{"formula": "BaMg2AgIn", "sg": "I4mm, no. 107", "case": "Zn atom occupying an Ag lattice site, 20% Zn-doped", "xc": "r²SCAN+D3(BJ)", "DOS near E_F (about ±0.4 eV) [states/eV per atom]": 0.660}
{"formula": "SrMo15", "sg": "R-3m, no. 166", "case": "near pair", "xc": "rev-vdW-DF2", "DOS near E_F (about ±0.4 eV) [states/eV per atom]": 0.640}
{"formula": "Mo3VS6Se2", "sg": "Cm, no. 8", "case": "neutral vanadium-on-Mo antisite (next to 6 S), 24 atoms per supercell", "xc": "HSE06+D3(BJ)", "DOS near E_F (about ±0.4 eV) [states/eV per atom]": 0.122, "DOS spin polarization near E_F [%]": -49.34, "net spin magnetic moment per cell [μB]": 2.939, "max. atomic spin moment m_s [μB]": 1.075}
{"formula": "TiTaWRu", "sg": "P4mm", "case": "neutral Ti vacancy, 32-atom cell", "xc": "r²SCAN", "DOS near E_F (about ±0.4 eV) [states/eV per atom]": 0.635}
{"formula": "La2CoNiN", "sg": "P4/mmm, no. 123", "xc": "HSE06", "DOS near E_F (about ±0.4 eV) [states/eV per atom]": 0.404}
{"formula": "In3Bi3Se8", "sg": "R-3m, no. 166", "case": "Pb atom occupying a Bi lattice site, 1 in every 6 substituted", "xc": "GGA-PBEsol", "DOS near E_F (about ±0.4 eV) [states/eV per atom]": 0.202}
{"formula": "BaCuAs", "sg": "P6_3/mmc, no. 194", "case": "neutral Cu vacancy, 24 atoms per supercell", "xc": "r²SCAN", "DOS near E_F (about ±0.4 eV) [states/eV per atom]": 0.209}
{"formula": "ScNi2Ga", "sg": "Fm-3m, no. 225", "case": "neutral Ni vacancy, 32 atoms per supercell", "xc": "LDA", "DOS near E_F (about ±0.4 eV) [states/eV per atom]": 0.654}
{"formula": "IrCo2Cu2Al5", "sg": "C2/m, no. 12", "case": "Ga atom occupying an Al lattice site (next to 3 Al, 3 Co, 3 Cu and 2 Ir), 1 in every 15 substituted", "xc": "HSE06", "DOS near E_F (about ±0.4 eV) [states/eV per atom]": 0.317}
{"formula": "Y3Fe7Si2", "sg": "C2/m, no. 12", "xc": "HISS", "DOS near E_F (about ±0.4 eV) [states/eV per atom]": 0.313, "DOS spin polarization near E_F [%]": -11.85, "max. atomic spin moment m_s [μB]": 3.039}
{"formula": "Fe3Al", "sg": "I4/mmm, no. 139", "case": "Ge atom occupying an Al lattice site, 1 in every 8 substituted", "xc": "GGA-PBEsol", "DOS near E_F (about ±0.4 eV) [states/eV per atom]": 1.000, "DOS spin polarization near E_F [%]": -22.71, "net spin magnetic moment per cell [μB]": 45.14, "max. atomic spin moment m_s [μB]": 2.395}
{"formula": "Fe6AlGa", "sg": "Amm2, no. 38", "xc": "v2-sregTM", "DOS near E_F (about ±0.4 eV) [states/eV per atom]": 0.687, "DOS spin polarization near E_F [%]": -22.18, "max. atomic spin moment m_s [μB]": 2.263}
{"formula": "Ta3Sn", "sg": "Pm-3n", "case": "As substituting for Sn, 1 in 8", "xc": "r²SCAN", "DOS near E_F (about ±0.4 eV) [states/eV per atom]": 0.862}
{"formula": "SrY3In4", "sg": "P4/mmm, no. 123", "case": "neutral Sr-on-Y antisite (site 3 of 3), 32 atoms per supercell", "xc": "HSE06", "DOS near E_F (about ±0.4 eV) [states/eV per atom]": 0.472}
{"formula": "Y2Ge5", "sg": "Pmmn, no. 59", "xc": "HSE06", "DOS near E_F (about ±0.4 eV) [states/eV per atom]": 0.321}
{"formula": "Ba3ScSn2O9", "sg": "P-3m1, no. 164", "case": "S atom occupying an O lattice site (next to 2 Sn), 1 in every 18 substituted", "xc": "r²SCAN", "DOS near E_F (about ±0.4 eV) [states/eV per atom]": 0.558}